First-principles data

Within PBE+D3(BJ), cadmium oxide (P4/nmm) (remark: doubtful) is found to have a mean nearest-neighbour distance of 2.259 Å and an average Cd-site bond length (4 nearest neighbors) of 2.259 Å. A sheet of NiO was studied in LDA (remark: doubtful), where its density of states within about 0.2 eV of the Fermi energy equals 0.629 states/eV per atom. Within SCAN, Ba3Zr2SnO9 (P4/mmm) (at 3 GPa) is found to have a cell volume per atom of 14.3 Å^3/atom. Within PBE, MnFeNi6 (P4/mmm) ((001) plane strained biaxially by +1.5%) is found to have an ε⊥ (normal to the (001) plane) of -1.696 %. Within LDA, ZrSi7C8 (P3m1) is found to have a ΔHf of -0.16 eV per atom. Within PET-OMat-S (machine-learned potential), In3GaNAs3 (R3m) is found to have a ΔHf of 0.07 eV per atom. PdCo (P-3m1) was studied in PW91 (remark: not the ground state), where its calculated band gap Eg equals 0.00 eV. Experimentally, Pd0.5Co0.5 (alloy) has a band gap of 0 eV (metallic, no gap). Within PW91, FeMnCoNi (Pmmm) is found to have a density of states within about 0.2 eV of the Fermi energy of 0.956 states/eV per atom, a Fermi-surface average of vF of 2.433 10⁵ m/s, a spin polarisation near the Fermi level of -60.53 % and a maximum atom-resolved spin moment of 3.250 μ_B. lanthanum lutetium oxide (P3m1) was studied in PBEsol, where its ΔHf equals -3.51 eV per atom. AgCu2AuSn2 (I4mm) was studied in LDA, where its density of states within about 0.2 eV of the Fermi energy equals 0.314 states/eV per atom. rock-salt yttrium arsenide (Fm-3m) (at 1.5 GPa) was studied in PBE (remark: without LO-TO splitting), where its highest-frequency Γ mode without LO–TO splitting equals 185 1/cm. potassium tetrafluoropalladate(II) (I4/mmm) was studied in MACE-MPA-0 (machine-learned potential), where its lowest zone-centre optic mode frequency (negative when imaginary) equals 72.84 1/cm.